Calculations on a neutral Y-on-vanadium antisite defect in Ir3VY2 (space group R-3m) (24-atom cell, from the pure elements) with r²SCAN+SOC (remark: doubtful: it includes the strain energy of another functional's geometry) yield a defect formation energy of 1.25 eV.
Calculations on a neutral vacant Zn site in Zn2CdMg3O6 (space group C222) (48-atom cell, from the pure elements) with BLYP+D3 (remark: doubtful: it includes the strain energy of another functional's geometry) yield a defect formation energy of 6.62 eV.
Calculations on a neutral vacant Cu site (next to 4 Al, 6 Cu and 2 Ti) in AlCu2Ti (space group P2/m) (36-atom cell, from the pure elements) with MACE-MPA-0 (machine-learned potential) yield a defect formation energy of 0.98 eV.
Calculations on the neutral Ca self-interstitial in CdCa2I6 (space group P-31m) (27-atom cell, from the pure elements) with MACE-MPA-0+D3(BJ) (machine-learned potential) yield a defect formation energy of -1.24 eV.
Calculations on a neutral Cu-on-Ag antisite in Sc4AgCu2Al (space group R-3m) (32-atom cell, from the pure elements) with PET-OMat-S (machine-learned potential) yield a defect formation energy of -0.04 eV.
Calculations on a neutral O interstitial in Au2Ca (space group Imma) (24-atom cell, Ca-rich) with SevenNet-l3i5 (machine-learned potential) yield a defect formation energy of -2.03 eV.
With HSE06 hybrid DFT, we obtain for a neutral H interstitial in Hf3VC2As2 (space group P3m1) (32-atom cell, from the pure elements) (remark: doubtful: it includes the strain energy of another functional's geometry) a defect formation energy of 0.49 eV.
Calculations on a neutral Nb-on-Ti antisite defect (site 1 of 2) in Ti3Nb2C5 (space group C2/m) (30-atom cell, from the pure elements) with DFT (PBEsol) yield a defect formation energy of 0.63 eV.
With optB86b-vdW, we obtain for a neutral vacant Au site in AuFe2Hf5 (space group I4/mcm) (32-atom cell, from the pure elements) (remark: doubtful: it includes the strain energy of another functional's geometry) a defect formation energy of 2.77 eV.
With DFT (PBEsol), we obtain for a neutral Hg-on-Cu antisite in Cu2HgO4 (space group I41/amd) (28-atom cell, from the pure elements) a defect formation energy of 1.64 eV.
With SOGGA, we obtain for a neutral La-on-Zn antisite defect (site 2 of 3) in Zn4Pt3La2Mg (space group P-4m2) (30-atom cell, from the pure elements) (remark: doubtful: it includes the strain energy of another functional's geometry) a defect formation energy of 0.20 eV.
Calculations on a neutral H interstitial in Ba4SrSn3O12 (space group Im-3m) (40-atom cell, from the pure elements) with HSE06 hybrid DFT (remark: doubtful: it includes the strain energy of another functional's geometry) yield a defect formation energy of -2.39 eV.